DFT results

compound, symmetry, system, functional, result
BaMnSb2, I4/mmm, under biaxial strain of -1% in the (001) plane, GGA-PBE, magnetic moment 0.00 μ_B/atom
TaWCN, Cm, -, GGA-PBE, N(EF) 0.092 states/eV per atom